Computed values

We ran r2SCAN meta-GGA on Na2NpTaN4 (P2/m) and found that its formation energy is -1.10 eV per atom.
We ran r2SCAN meta-GGA on Sr₃IO₇ (Cm) and found that its formation energy is -1.92 eV per atom.
We ran r2SCAN meta-GGA on ordered Ta₀.₅Nb₀.₅W₂Mo (P4̄m2) and found that its formation energy is -0.10 eV per atom.
We ran r2SCAN meta-GGA on Ba2ZnGa7 (P-4m2) and found that its formation energy is -0.48 eV per atom.
When AuPSe4 (P-1) is calculated with r2SCAN+rVV10, the formation energy is -0.07 eV per atom.
When MoMnP (Pnma) is calculated with r2SCAN meta-GGA, the formation energy is -0.50 eV per atom.
When AcZnGeH (P3m1) is calculated with r2SCAN meta-GGA, the formation energy is -0.74 eV per atom.
When ScTiCu4ZnGa (P4/mmm) is calculated with r2SCAN meta-GGA, the formation energy is -0.30 eV per atom.
When Zr₃AgO (Cmcm) is calculated with r2SCAN meta-GGA, the formation energy is -1.19 eV per atom.
We ran r2SCAN meta-GGA on MgCd₂PuO₆ (R3) and found that its formation energy is -2.15 eV per atom.
We ran r2SCAN meta-GGA on BaNiNp₂S₄ (Cmcm) and found that its formation energy is -1.94 eV per atom.
We ran r2SCAN meta-GGA on W₂Mo (Fmmm) and found that its formation energy is 0.00 eV per atom.
We ran r2SCAN meta-GGA on Hf₂CuP (P2₁/m) and found that its formation energy is -0.86 eV per atom.
When TlCaBiI6 (P312) is calculated with r2SCAN+rVV10, the formation energy is -0.98 eV per atom.
We ran r2SCAN meta-GGA on MgHfZrIn (P4/nmm) and found that its formation energy is -0.15 eV per atom.
When Sr₂MgPt₃Zn₄ (P4̄m2) is calculated with r2SCAN meta-GGA, the formation energy is -0.65 eV per atom.